First-principles data

mTASK predicts that orthorhombic PtSi has a calculated band gap of 0.00 eV. Measurements on it find a band gap of 0 eV (B31, a metal, no gap). HSE06 predicts that trigonal InAl2BP4 (space group P3m1, #156) (remark: doubtful: it includes the strain energy of another functional's geometry) has an energy of formation of -0.28 eV/atom. HSE06+D3(BJ) predicts that triclinic I4BrCl (space group P1, #1) has a volume of 38.6 Å³/atom. HSE06 predicts that BeZnPb2Sb3P (space group P1) has a calculated band gap of 0.00 eV. HISS predicts that trigonal Ta2TiSi3C6 (space group P3m1, #156) has a density of states within about 0.4 eV of the Fermi level of 0.240 states/eV per atom, a shear modulus (Hill average) of 99.82 GPa, a Young's modulus (Hill average) of 260.5 GPa, an elastic constant C11 of 413.6 GPa, an elastic constant C12 of 139.8 GPa and an elastic constant C13 of 122.5 GPa. GGA-PBEsol predicts that monoclinic Cd2HgSeTe2 (space group C2, #5) (remark: without LO-TO splitting) has a top optical phonon of 184 cm-1. HSE06 gives tetragonal CuAgZnGeS4 (space group I-4, #82) an energy of formation of -0.52 eV/atom. r²SCAN predicts that MgAuSb (space group F-43m) (remark: doubtful) has a density of states within about 0.4 eV of the Fermi level of 0.126 states/eV per atom. HSE06 gives cubic CaSiO3 perovskite (space group Pm-3m) (+4.5% biaxial strain in the (110) plane) a lowest optical phonon at the zone centre (negative if imaginary) of 127.2 cm⁻¹. r²SCAN predicts that trigonal Sc2S (scandium sulfide) (space group P-3m1, #164) (on the lattice of Sc2Se) has a resistivity times mean free path, ρλ (in the basal plane) of 15.42 10⁻¹⁶ Ω m² and a resistivity times mean free path, ρλ (along c) of 14.64 10⁻¹⁶ Ω m². GGA-PBEsol gives VNbRh6 (space group P4/mmm) a density of states within about 0.2 eV of the Fermi level of 0.539 states/eV per atom, a shear modulus (Hill average) of 169.0 GPa, a Young's modulus (Hill average) of 423.3 GPa, an elastic constant C11 of 532.3 GPa, an elastic constant C12 of 120.9 GPa and an elastic constant C13 of 202.1 GPa. GGA-PBEsol gives Mg2ZnSSe2 (space group Cmc21) a static permittivity of 8.0.